Computed values

Compound, Functional, Remark, Result
Ta5Si3 in contact with SiGe(001), r²SCAN with HSE06 band edges, -, Schottky barrier height for electrons 0.68 eV; Schottky barrier height for holes 0.36 eV
AuAl2 in contact with 3C-SiC(110), r²SCAN with HSE06 band edges, this method failed its lab check, Schottky barrier height for electrons 0.83 eV; Schottky barrier height for holes 1.39 eV
1L-MoTe2 with an a-Ga0.8Si0.2O1.16N0.29 overlayer, r²SCAN with hybrid band edges, a learned potential made the glass; this method failed its lab check, conduction band discontinuity (barrier for electrons) -0.237 eV; valence band discontinuity (barrier for holes) 3.215 eV
Au in contact with N-terminated diamond(001), r²SCAN with HSE06 band edges, this method failed its lab check, Schottky barrier height for electrons 3.45 eV; Schottky barrier height for holes 1.85 eV
film of cubic YP(100) on TiO2(100) [P42/mnm], r²SCAN+rVV10 with HSE06 band edges, this method failed a lab check: a barrier's change between two metals on one substrate, Schottky barrier height for electrons 0.47 eV; Schottky barrier height for holes 2.91 eV
Be5Au in contact with Ga2AsSb(001), r²SCAN with HSE06 band edges, this method failed its lab check, Schottky barrier height for electrons -0.09 eV; Schottky barrier height for holes 0.50 eV
I41md NbP(103) on C2/c MgGeO3(110), r²SCAN+rVV10 with HSE06 band edges, this method failed a lab check: a barrier's change between two metals on one substrate, Schottky barrier height for electrons 0.70 eV; Schottky barrier height for holes 3.89 eV
film of hexagonal Hf(0001) on rhombohedral RbHoO2(10-14), r²SCAN+rVV10 with HSE06 band edges, this method failed a lab check: a barrier's change between two metals on one substrate; 4f levels left out, Schottky barrier height for electrons 0.62 eV; Schottky barrier height for holes 4.45 eV